First-principles data

cyclo[C(C(C)(CH3))CHCHC(CH3)CHCH]* → cyclo[C(C(C)(CH3))CHCHC(CH2)CHCH]* + H* on Ru(0001) / rev-vdW-DF2 / carbon-hydrogen distance in the activated complex (bond being broken) 1.41 Å / magnitude of the imaginary frequency at the transition state in the rigid-slab approximation 638 cm⁻¹ / q_Bader(ads) at the TS -0.85 e / E_ZPE(TS) − E_ZPE(IS) -0.13 eV